We ran r2SCAN on a Feᵢ center in β-Si₃N₄ (defect charge +2, spin magnetic moment 4 μB) (remark: rough, as an atom is too loosely held to be harmonic) and found that its Fe self-force constant along the softest principal axis is 1.6 eV/Å², its on-site force constant of Fe along the intermediate principal axis is 6.7 eV/Å² and its on-site force constant of Fe along the stiffest direction is 6.9 eV/Å².
When interstitial Fe in wurtzite GaN in P63mc (charge +1, 3 unpaired electrons) is calculated with r2SCAN, the Fe self-force constant along the softest principal axis is 10.3 eV/Å², the on-site force constant of Fe along the intermediate principal axis is 13.9 eV/Å² and the on-site force constant of Fe along the stiffest direction is 13.9 eV/Å².
We ran r2SCAN on a Fe_Si center in 4H-SiC (4H, Si(h) site, charge state +2, 2 unpaired electrons) and found that its Fe self-force constant along the softest principal axis is 21.8 eV/Å², its on-site force constant of Fe along the intermediate principal axis is 21.9 eV/Å² and its on-site force constant of Fe along the stiffest direction is 21.9 eV/Å².